DFT results

r2SCAN on PBEsol geometries run on Ag in Fm-3m, Os on Ag's site at the 1/2⟨110⟩ edge dislocation, Burgers vector 1/2⟨110⟩, line along ⟨112⟩, glide plane (111), one defect per 9.9 Å of line (remark: this method missed its lab check) finished: binding energy to the dislocation (positive if they attract) = 0.00 eV
HSE06 on r2SCAN geometries run on GaSb in F4̄3m, cubic, O_i at the 30° Ga-core Shockley partial, Burgers vector 1/6⟨112⟩, line along ⟨110⟩, glide plane (111), core structure: glide set, with its core atoms paired along the line, one defect per 17.3 Å of line (remark: the same calculation in r2SCAN missed its lab check in Si; an electronic state is unsure) finished: binding energy to the dislocation (positive if they attract, charge 0) = 1.06 eV
HSE06 on r2SCAN geometries run on Si in Fd-3m, interstitial F at the Frank partial of vacancy type, Burgers vector 1/3⟨111⟩, line along ⟨110⟩, fault plane (111), core structure: 5/7 ring, with every atom fourfold, one defect per 15.4 Å of line (remark: the same calculation in r2SCAN missed its lab check) finished: binding energy to the dislocation (positive if they attract, charge +1) = 1.21 eV, binding energy to the dislocation (positive if they attract, charge -1) = 1.24 eV
r2SCAN meta-GGA run on AlN in P6₃mc, hexagonal, Se substituting for N at an a-type threading edge dislocation (TED), Burgers vector 1/3⟨11-20⟩, line along [0001], glide plane (1-100), core structure: 4 ring, one defect per 10.0 Å of line (remark: this method missed its lab check in Si; the clean core has a lower form, which was corrected for; the core shifts or is rebuilt, so it depends on the defects' spacing) finished: binding energy to the dislocation (positive if they attract, Fermi level 0.56 eV above the valence band) = 3.46 eV, binding energy to the dislocation (positive if they attract, Fermi level 3.09 eV above the valence band) = 3.87 eV
HSE06 on r2SCAN geometries run on SiC in F4̄3m, cubic, missing carbon atom at the silicon-terminated core of the 30° Shockley partial, Burgers vector 1/6⟨112⟩, line along ⟨110⟩, glide plane (111), core structure: glide set, with its core atoms paired along the line, one defect per 12.3 Å of line (remark: the same calculation in r2SCAN missed its lab check in Si) finished: binding energy to the dislocation (positive if they attract, Fermi level at mid-gap, charge +1 at the core and +2 in the bulk) = 1.03 eV, binding energy to the dislocation (positive if they attract, charge +2) = 0.95 eV, binding energy to the dislocation (positive if they attract, charge +1) = 1.67 eV, binding energy to the dislocation (positive if they attract, charge 0) = 2.32 eV
HSE06 on r2SCAN geometries run on Ge in Fd3̄m, cubic, W substituting for Ge at the 30° Shockley partial, Burgers vector 1/6⟨112⟩, line along ⟨110⟩, glide plane (111), core structure: glide set, with its core atoms paired along the line, one defect per 16.1 Å of line (remark: the same calculation in r2SCAN missed its lab check in Si; an electronic state is unsure) finished: binding energy to the dislocation (positive if they attract, Fermi level 0.11 eV above the valence band) = 0.28 eV, binding energy to the dislocation (positive if they attract, Fermi level 0.61 eV above the valence band) = 0.46 eV
GGA-PBEsol run on Au in Fm3̄m, cubic, Au-site Re impurity at the 60° dislocation (b = 1/2⟨110⟩), b = 1/2⟨110⟩, line direction ⟨110⟩, slip plane (111), defect spacing of 8.7 Å along the line (remark: the same calculation in r2SCAN missed its lab check in other metals; only the best place tried, as it's hardly bound or is repelled) finished: binding energy to the dislocation (positive if they attract) = 0.01 eV
HSE06 on r2SCAN geometries run on InP in F-43m, As on P's site at the P core of the 90° Shockley partial, Burgers vector 1/6⟨112⟩, line along ⟨110⟩, glide plane (111), core structure: glide set, with the double-period reconstruction, one defect per 16.7 Å of line (remark: the same calculation in r2SCAN missed its lab check in Si) finished: binding energy to the dislocation (positive if they attract, charge 0) = 0.10 eV